Calculated properties

- amorphous gallium-zinc oxide (1:1 Ga:Zn), mean spectrum of 8 random O atoms, sample 7, generated by quenching, no defect introduced, smeared by 1 eV, energy axis anchored to the peak position measured for ZnO: LAK with a full core hole on r2SCAN geometries (remark: not checked against measurements; a learned potential made the glass) oxygen K-shell absorption cross-section σ at the spectrum's only peak 1.08 Mb
- non-crystalline Ga<sub>2</sub>O<sub>3</sub>, O atom (neighbours Ga at 1.86 Å (which has 4 O), Ga at 1.86 Å (4 O), Ga at 1.93 Å (4 O)), sample 6, generated by quenching, no defect introduced, smeared by 1 eV, energy axis anchored to the peak position measured for ZnO: r2SCAN with half a core hole (remark: not checked against measurements; a learned potential made the glass) O K-edge absorption cross section at the 1st of 2 peaks 1.09 Mb, O K-edge absorption cross section at the 2nd of 2 peaks 1.49 Mb
- amorphous In-Ga-Zn oxide (In:Ga:Zn = 2:3:1), O atom (neighbours Ga at 1.88 Å (which has 4 O), Ga at 1.88 Å (4 O), Ga at 1.89 Å (5 O)), defect-free, quenched sample 3, 1 eV broadening, energy scale calibrated to ZnO's measured peak: LAK with a full core hole on r2SCAN geometries (remark: not checked against measurements; a learned potential made the glass) O K-edge absorption cross section at the 1st of 3 peaks 1.27 Mb, O K-edge absorption cross section at the 2nd of 3 peaks 1.02 Mb, O K-edge NEXAFS cross section at the 3rd of 3 maxima 0.39 Mb
- amorphous indium-zinc oxide (5:1 In:Zn), O atom (neighbours Zn at 1.93 Å (which has 4 O), In at 2.07 Å (6 O), In at 2.10 Å (5 O)), sample 6, generated by quenching, no defect introduced, smeared by 1 eV, energy axis anchored to the peak position measured for ZnO: LAK with a full core hole on r2SCAN geometries (remark: not checked against measurements; a learned potential made the glass) O K-edge absorption cross section at the 1st of 4 peaks 0.88 Mb, O K-edge absorption cross section at the 2nd of 4 peaks 0.65 Mb, O K-edge NEXAFS cross section at the 3rd of 4 maxima 0.60 Mb, σ<sub>peak</sub> (O K-edge, peak 4 of 4) 0.37 Mb
- amorphous indium-gallium oxide (1:2 In:Ga), O atom (neighbours Ga at 1.85 Å (which has 5 O), Ga at 1.98 Å (5 O), In at 2.23 Å (6 O)), sample 7, generated by quenching, no defect introduced, smeared by 1 eV, energy axis anchored to the peak position measured for ZnO: LAK with a full core hole on r2SCAN geometries (remark: not checked against measurements; a learned potential made the glass) O K-edge absorption cross section at the 1st of 5 peaks 0.89 Mb, O K-edge absorption cross section at the 2nd of 5 peaks 0.87 Mb, O K-edge NEXAFS cross section at the 3rd of 5 maxima 0.61 Mb, σ<sub>peak</sub> (O K-edge, peak 4 of 5) 0.60 Mb, σ<sub>peak</sub> (O K-edge, peak 5 of 5) 0.40 Mb
- a-InGaZnO<sub>4</sub> (cooling rate 270 K/ps), O atom (neighbours Ga at 1.88 Å (which has 4 O), In at 2.08 Å (5 O), Zn at 2.28 Å (5 O), In at 2.36 Å (6 O)), sample 7, generated by quenching, no defect introduced, smeared by 1 eV, energy axis anchored to the peak position measured for ZnO: r2SCAN with a full core hole (remark: not checked against measurements; a learned potential made the glass) O K-edge absorption cross section at the 1st of 3 peaks 1.05 Mb, O K-edge absorption cross section at the 2nd of 3 peaks 0.77 Mb, O K-edge NEXAFS cross section at the 3rd of 3 maxima 0.57 Mb
- amorphous In-Ga-Zn oxide (In:Ga:Zn = 1:1:4), O atom (neighbours Zn at 1.99 Å (which has 4 O), Zn at 2.07 Å (3 O), In at 2.11 Å (5 O), In at 2.22 Å (6 O); 3.22 Å from the defect) at an O vacancy (charge 0; the missing O was bonded to 4 Zn; nearest metals Zn at 1.6 Å, Zn at 1.7 Å, Zn at 1.8 Å, Zn at 1.8 Å and Ga at 3.5 Å), 1 eV broadening, energy scale calibrated to ZnO's measured peak: LAK with a full core hole on r2SCAN geometries (remark: not checked against measurements; a learned potential made the glass) O K-edge absorption cross section at the 1st of 2 peaks 0.97 Mb, O K-edge absorption cross section at the 2nd of 2 peaks 0.67 Mb
- non-crystalline In–Ga–Zn oxide with [In]:[Ga]:[Zn] = 1:1:2, O atom (neighbours Zn at 1.95 Å (which has 4 O), Zn at 2.00 Å (4 O), Zn at 2.04 Å (4 O), Zn at 2.07 Å (4 O)), sample 6, generated by quenching, no defect introduced, smeared by 1 eV, energy axis anchored to the peak position measured for ZnO: r2SCAN with a full core hole (remark: not checked against measurements; a learned potential made the glass) O K-edge absorption cross section at the 1st of 2 peaks 1.06 Mb, O K-edge absorption cross section at the 2nd of 2 peaks 0.50 Mb
- amorphous In-Zn oxide (In:Zn = 1:2), O atom (neighbours Zn at 1.83 Å (which has 3 O), Zn at 2.07 Å (4 O), Zn at 2.08 Å (4 O), Zn at 2.09 Å (4 O); 2.38 Å from the defect) at an O vacancy (charge +2; the missing O was bonded to 1 In and 3 Zn; nearest metals Zn at 2.1 Å, Zn at 2.3 Å, In at 2.6 Å, Zn at 2.9 Å and Zn at 2.9 Å), 1 eV broadening, energy scale calibrated to ZnO's measured peak: r2SCAN with half a core hole (remark: not checked against measurements; a learned potential made the glass) O K-edge absorption cross section at the 1st of 3 peaks 1.04 Mb, O K-edge absorption cross section at the 2nd of 3 peaks 0.95 Mb, O K-edge NEXAFS cross section at the 3rd of 3 maxima 0.63 Mb
- amorphous gallium-zinc oxide (1:2 Ga:Zn), O atom (neighbours Ga at 1.84 Å (which has 4 O), Zn at 1.91 Å (3 O), Zn at 1.92 Å (4 O); 3.41 Å from the defect) at an O vacancy (charge +2; the missing O was bonded to 1 Ga and 3 Zn; nearest metals Zn at 2.3 Å, Zn at 2.8 Å, Zn at 3.3 Å, Zn at 3.3 Å and Zn at 3.6 Å), spectrum broadened by 1 eV, photon energies calibrated using the experimental ZnO peak: r2SCAN with a full core hole (remark: not checked against measurements; a learned potential made the glass; includes a lasting rearrangement of the glass) O K-edge absorption cross section at the 1st of 4 peaks 1.40 Mb, O K-edge absorption cross section at the 2nd of 4 peaks 0.65 Mb, O K-edge NEXAFS cross section at the 3rd of 4 maxima 0.51 Mb, σ<sub>peak</sub> (O K-edge, peak 4 of 4) 0.55 Mb
- non-crystalline In–Ga–Zn oxide with [In]:[Ga]:[Zn] = 1:2:1, O atom (of a hydroxyl; neighbours Ga at 1.87 Å (which has 4 O), Ga at 1.89 Å (5 O); H at 1.016 Å; 1.02 Å from the defect) at interstitial H (charge +1; as a hydroxyl; nearest metals Ga at 2.3 Å, Ga at 2.6 Å, In at 2.7 Å, Ga at 2.8 Å and In at 3.0 Å), spectrum broadened by 1 eV, photon energies calibrated using the experimental ZnO peak: r2SCAN with a full core hole (remark: not checked against measurements; a learned potential made the glass) O K-edge absorption cross section at the 1st of 2 peaks 1.42 Mb, O K-edge absorption cross section at the 2nd of 2 peaks 0.39 Mb
- amorphous In-Ga-Zn oxide (In:Ga:Zn = 1:4:1), O atom (neighbours Ga at 1.84 Å (which has 4 O), Ga at 1.87 Å (4 O), Ga at 2.04 Å (6 O)), defect-free, quenched sample 3, 1 eV broadening, energy scale calibrated to ZnO's measured peak: r2SCAN with a full core hole (remark: not checked against measurements; a learned potential made the glass) O K-edge absorption cross section at the 1st of 2 peaks 1.38 Mb, O K-edge absorption cross section at the 2nd of 2 peaks 0.80 Mb
- non-crystalline In–Ga–Zn oxide with [In]:[Ga]:[Zn] = 1:3:2, O atom (neighbours Zn at 1.98 Å (which has 4 O), Zn at 2.02 Å (5 O), Ga at 2.03 Å (5 O), In at 2.07 Å (4 O)), sample 7, generated by quenching, no defect introduced, smeared by 1 eV, energy axis anchored to the peak position measured for ZnO: r2SCAN with half a core hole (remark: not checked against measurements; a learned potential made the glass) O K-edge absorption cross section at the 1st of 3 peaks 1.04 Mb, O K-edge absorption cross section at the 2nd of 3 peaks 0.89 Mb, O K-edge NEXAFS cross section at the 3rd of 3 maxima 0.76 Mb
- amorphous indium-zinc oxide (1:5 In:Zn), O atom (neighbours Zn at 1.84 Å (which has 4 O), Zn at 1.96 Å (4 O), Zn at 2.00 Å (5 O), In at 2.54 Å (5 O)), sample 2, generated by quenching, no defect introduced, smeared by 1 eV, energy axis anchored to the peak position measured for ZnO: r2SCAN with half a core hole (remark: not checked against measurements; a learned potential made the glass) O K-edge absorption cross section at the 1st of 4 peaks 0.75 Mb, O K-edge absorption cross section at the 2nd of 4 peaks 1.24 Mb, O K-edge NEXAFS cross section at the 3rd of 4 maxima 0.60 Mb, σ<sub>peak</sub> (O K-edge, peak 4 of 4) 0.46 Mb
- amorphous indium-gallium oxide (2:1 In:Ga), O atom (neighbours Ga at 2.04 Å (which has 6 O), In at 2.12 Å (5 O), In at 2.19 Å (6 O), In at 2.26 Å (7 O)), sample 2, generated by quenching, no defect introduced, smeared by 1 eV, energy axis anchored to the peak position measured for ZnO: r2SCAN with a full core hole (remark: not checked against measurements; a learned potential made the glass) O K-edge absorption cross section at the 1st of 3 peaks 1.25 Mb, O K-edge absorption cross section at the 2nd of 3 peaks 0.72 Mb, O K-edge NEXAFS cross section at the 3rd of 3 maxima 0.68 Mb
- amorphous In-Ga oxide (In:Ga = 1:1), O atom (neighbours Ga at 1.83 Å (which has 4 O), Ga at 1.86 Å (5 O), In at 2.16 Å (6 O)), defect-free, quenched sample 6, 1 eV broadening, energy scale calibrated to ZnO's measured peak: r2SCAN with a full core hole (remark: not checked against measurements; a learned potential made the glass) O K-edge absorption cross section at the 1st of 3 peaks 1.09 Mb, O K-edge absorption cross section at the 2nd of 3 peaks 1.00 Mb, O K-edge NEXAFS cross section at the 3rd of 3 maxima 0.64 Mb